{"compound": "2H-MoS2", "system": "platinum substituting for molybdenum", "method": "r2SCAN+rVV10", "r_min(Pt–S), charge state q = +1 [Å]": 2.31, "off-centre displacement of the Pt atom at charge +1 [Å]": 0.52, "r_min(Pt–S), charge state q = -2 [Å]": 2.31, "off-centre displacement of the Pt atom at charge -2 [Å]": 0.64}